Pd<sub>5</sub>MgSrP<sub>2</sub> (space group P4/mmm), neutral interstitial Mg (Mg<sub>i</sub>), 36 atoms/cell by r2SCAN-L -> mean density of states in a window of roughly ±0.4 eV centred on E<sub>F</sub> 0.294 states/eV per atom
RhRuNbSc (space group F-43m), neutral Sc on the Rh site (ScRh), 32 atoms/cell by r2SCAN+SOC -> mean density of states in a window of roughly ±0.4 eV centred on E<sub>F</sub> 0.822 states/eV per atom
IrCoLaGe<sub>2</sub> (space group I-4m2), neutral La on the Ir site (LaIr), 25 atoms/cell by DFT-r2SCAN -> mean density of states in a window of roughly ±0.4 eV centred on E<sub>F</sub> 0.565 states/eV per atom
Zn<sub>6</sub>AgPt<sub>5</sub> (space group Cmmm) by r2SCAN+SOC -> mean density of states in a window of roughly ±0.4 eV centred on E<sub>F</sub> 0.223 states/eV per atom
SrAg4Ge2 (space group P2/m) by DFT-HSE06 -> mean density of states in a window of roughly ±0.4 eV centred on E<sub>F</sub> 0.281 states/eV per atom
Ga<sub>4</sub>PtRh (space group P4/mmm) by optPBE-vdW (remark: doubtful) -> mean density of states in a window of roughly ±0.4 eV centred on E<sub>F</sub> 0.459 states/eV per atom
SnZn<sub>2</sub>Au<sub>3</sub>Sc<sub>3</sub> (space group Amm2) by DFT-PBEsol -> mean density of states in a window of roughly ±0.4 eV centred on E<sub>F</sub> 0.460 states/eV per atom
CoRhMgSi (space group F-43m) by DFT (LDA) -> mean density of states in a window of roughly ±0.4 eV centred on E<sub>F</sub> 0.463 states/eV per atom